Computed values

CoNi3B4 (#8) by RPA@r²SCAN -> mixing enthalpy with respect to Cmcm NiB and Cmcm CoB -3.323 meV per atom